Simulation summary

Calculations on HoVO3 [Pnma] (element: O) with r2SCAN, harmonic yield a one-dimensional root-mean-square displacement of oxygen at 298 K from r2SCAN of 0.072 Å.